DFT results

According to MACE-MPA-0 (machine-learned potential), CdMnBi₂ (P4/nmm) (remark: without LO-TO splitting) has a highest-frequency Γ mode without LO–TO splitting of 137 1/cm.
At the DFT-PBEsol level, Mo3ZrS8 (P-6m2) shows a DOS within ~0.4 eV of E_F of 0.140 states/eV per atom.
At the DFT-PBEsol level, GaNbC₂ (P6₃mc) ((11-20)-plane biaxial strain: +1.5%) shows a strain component in the direction normal to (11-20) of -1.327 %.
According to DFT (r2SCAN), Fe₃Pt₄Ni₅ (Pmmm) (under uniaxial strain of +1.2% in the [001] direction) has a total magnetic moment per atom of 1.28 μB per atom.
At the DFT-PBEsol level, NiPdSi₂ (P2₁/m) shows a formation enthalpy of -0.59 eV atom⁻¹.
According to DFT-PBEsol, ordered In₀.₅Al₀.₅N (R-3m) has an average volume per atom of 10.4 Å³/atom.
According to DFT-PBEsol, Ni₂In₃ (P-3m1) (under an applied pressure of 6 GPa) has a ρ_0λ along c of 17.79 10⁻¹⁶ Ω m².
According to HSEsol, Cd₂ZnSTe₂ (P3m1) has a theoretical energy band gap of 0.61 eV.